* gallium(III) arsenide, (1 1 0) surface plane, 10.1 Å film: PBEsol mean nearest-neighbour distance 2.450 Å, height difference between the highest and lowest nuclei in the film 8.520 Å, smallest interatomic separation 2.432 Å
* rock-salt manganese monoxide, (0 0 1) surface plane, 4.3 Å film: optB88-vdW (remark: not the ground state) surface energy σ 0.94 J/m²